crystal, system, functional, remark, result
Y in place of Hf paired with a vacancy of O at the 180° domain wall on (100) in polar orthorhombic (Pca21) HfO2, "with the tetragonal pattern kept and the polar layers in register, charge +1, defect at (0.5, 0, 0.5) and (0.25, -0.25, 0.25) of the non-polar parent's cell, 3-fold O site, one defect per 51 Å² of wall", r2SCAN+rVV10, -, "distance from Y to its nearest bonded neighbor at the lowest-energy domain-wall site 2.10 Å; net atomic charge of Y from Bader analysis, most stable site at the DW 2.22 e; d_min(Y) in the preferred domain 2.18 Å; net Bader charge of Y in the lower-energy domain 2.22 e"
gas-phase dissociation TaCl3(OMe)⁺ → TaCl2(OMe)⁺ + Cl, -, ωB97M-V//ωB97X-D3(BJ), not checked against measurements, dissociation energy at 0 K 4.70 eV
single-layer GaS on top of polar single-layer α-In2Se3, "2×2 GaS on the octahedral side of a √3×√3 polar layer strained to match, 30° twist, P away from GaS", rev-vdW-DF2 with spin-orbit coupling, not checked against measurements, CB offset of GaS measured from the polar layer's CB edge 1.805 eV; GaS CB edge vs. vacuum below the polar layer -2.950 eV
clean C54-TiSi2(001) surface, "reaction Mo(NtBu)2(NMe2)2 → Mo(NtBu)2(NMe2)* + NMe2* (Mo(NtBu)2(NMe2)2 = bis(tert-butylimido)bis(dimethylamido)molybdenum), 1.57 nm² slab cell, gas phase at 10 Pa", transition-state theory on rev-vdW-DF2//r2SCAN+rVV10, this method missed its lab check on sticking probabilities; an upper limit; includes a rearrangement of the surface; no saddle was found; other bonds change too; the adsorbed molecule has a nearly broken bond; the slab has a lower form, "common logarithm of the net per-site reaction rate in s⁻¹ at 150 °C, competition from other reactions ignored 4.2; common logarithm of the net per-site reaction rate in s⁻¹ at 250 °C, competition from other reactions ignored 4.1; common logarithm of the net per-site reaction rate in s⁻¹ at 350 °C, competition from other reactions ignored 4.1; common logarithm of the net per-site reaction rate in s⁻¹ at 450 °C, competition from other reactions ignored 4.0"